Crystal & Method & ΔE vs. initial structure [eV] \\
\hline
Si: silicon with 2 O and 1 H added, in charge state −1, structure 27c57b & PBEsol & -0.13 \\
Cu: the Cu(100) surface with 1 Cu, 1 O and 1 H added, structure 779f27 & PBEsol & -0.02 \\
SiC: 4H-SiC with 4 C and 1 H added, structure 6c70ca & r2SCAN meta-GGA & -0.35 \\
SiO2: α-quartz with 1 N added and 2 O removed, in charge state +1, structure f463ed & PBEsol & -1.47 \\
MoTe2: monolayer MoTe2 with 3 Mo added, structure 2cc7e6 & PBEsol & -0.65 \\
Ru: the Ru(0001) surface with 1 B and 2 C added, structure 238d8f & PBEsol & 0.09 \\
Ge: the Ge(001) surface with 3 O and 1 P added, structure 7b8cf8 & PBEsol & -4.97 \\
ZrO2: monoclinic ZrO2 with 1 Nb added, and 2 O and 1 Zr removed, in charge state +2, structure 09d497 & r2SCAN meta-GGA & -0.64 \\
HfO2: polar orthorhombic HfO2 with 1 O, 1 Si, 1 Y and 1 H added, and 2 Hf removed, in charge state −2, structure 337a22 & PBEsol & -0.21 \\
MoS2: monolayer MoS2 with 1 Cl and 1 H added, and 1 S removed, structure a11fdb & PBEsol & -1.15 \\
BN: monolayer hexagonal BN with 3 C added and 1 N removed, structure 0f7be6 & PBEsol & 0.68 \\
InP: InP with 1 Mg, 1 P and 1 Zn added, and 2 In removed, in charge state −1, structure afd1a5 & PBEsol & -1.38 \\